First-principles data

Crystal	System	Method	Remark	Result
alpha-cristobalite SiO2 (101) surface carrying 4.9 × 10¹⁴ single silanols/cm²	band of the Si-O stretch of O bonded to Hf and Si (mixed with the Hf-O stretch of O bonded to Hf and Si; one mode per cell) at the reacting site after the step O-SiMe3* + HfCl4 → O-HfCl3* + SiMe3Cl (earlier: SiMe3(NMe2) binds at O-H and loses NMe2 as HNMe2), 1.6 nm² cell	PBEsol	such values missed their lab check in r2SCAN+rVV10; the product may have lower forms	harmonic wavenumber 1010 cm-1
bare Ru(0001)	band of the umbrella of CH3 bonded to three Ru (one mode per cell) at the reacting site after the step NMe2* → NMe* + CH3* (earlier: NMe2 is adsorbed alone), 1.0 nm² cell	PBEsol	such values missed their lab check in r2SCAN+rVV10; the product may have lower forms	harmonic wavenumber 1138 cm-1
hydroxylated monoclinic HfO2(-111), with 2.3 terminal OH and 2.3 bridging OH per nm²	band of the antisymmetric Hf-O stretch of O bonded to three Hf and Mo (mixed with the symmetric Mo-F stretch of F bonded to Hf and Mo; the 2nd highest in wavenumber of 3 such; one mode per cell) at the reacting site after the step O-MoF5* + H2O → O-MoF4(OH)* + HF (earlier: MoF6 binds at O-H and loses F as HF), 1.3 nm² cell	r²SCAN+rVV10	such values missed their lab check in r2SCAN+rVV10; other bonds also changed, which the equation doesn't show; the product may have lower forms	harmonic wavenumber 538 cm-1; harmonic wavenumber with D in place of H 528 cm-1
bare Si(001) slab with the (2×1) reconstruction	band of the scissor of GeH2 bonded to C and Si (mixed with the rock of CH3 bonded to Ge; one mode per cell) at the reacting site after the step GeH3CH3(g) → GeH2CH3* + H* (at the two atoms of one dimer (bare Si and bare Si)), 2.4 nm² cell	rev-vdW-DF2	the product may have lower forms	harmonic wavenumber 836 cm-1
(0001)-oriented β-Si3N4 with 6.0 NH2 and 6.0 NH surface species per nm²	band of the rock of NH2 bonded to Si (mixed with the Si-N stretch of NH bonded to Hf and Si; the lower in wavenumber of 2 such; one mode per cell) at the reacting site after the step N-H* + HfCp(NMe2)3 → N-Hf(C5H5)(NMe2)2* + HNMe2, 1.5 nm² cell	r²SCAN+rVV10	such values missed their lab check in r2SCAN+rVV10; the product may have lower forms	harmonic wavenumber 878 cm-1